First-principles data

Ca2Co2O5 [Ima2] / r2SCAN meta-GGA / largest atomic magnetic moment 2.68 μB / spontaneous magnetization 0.18 T / absolute value of the spin polarization at E_F 39 % / ferromagnetic stabilization energy relative to the lowest competing magnetic order -78 meV per magnetic atom
trigonal SmCrTeO6 [P-31c] / HSE06 hybrid DFT / volume 12.7 Å3/atom
monoclinic PtRhF8 [C2] / r2SCAN meta-GGA (remark: the magnetic order is undecided) / largest atomic magnetic moment 0.48 μB / spontaneous magnetization 0.00 T / ferromagnetic stabilization energy relative to the lowest competing magnetic order -0.3 meV per magnetic atom
orthorhombic VMn2Co3As3 [Pmmn] / r2SCAN meta-GGA / volume 13.6 Å3/atom
monoclinic AlVO4 (aluminium orthovanadate) [P21/c] / r2SCAN meta-GGA / net spin moment 0.00 μ_B/atom
tetragonal LiZn4P3 [I-4m2] / r²SCAN+rVV10 / volume 18.0 Å3/atom
chalcopyrite cadmium silicon diphosphide / evGW0 / computed energy band gap 2.24 eV [expt.: band gap = 2.2 eV (chalcopyrite, 298 K)]
trigonal ThHf2Te6 [P-31m] / HSE06 hybrid DFT / computed E_g^dir 1.51 eV
monoclinic Ni9O10 [C2/m] / r²SCAN+U / volume 9.4 Å3/atom
triclinic PdAu2Cl4 [P-1] / HSE06 hybrid DFT / computed E_g^dir 2.46 eV
cubic Cs2LiYI6 [Fm-3m] / G0W0@r²SCAN (with r²SCAN's spin-orbit coupling added) / computed lowest direct G₀W₀ quasiparticle gap including SOC 5.02 eV / computed energy of the minimum direct gap above E_g in G₀W₀ with SO coupling 0.00 eV
BiGaO3 [P4mm], no spin / r2SCAN meta-GGA / formation energy -1.67 eV atom⁻¹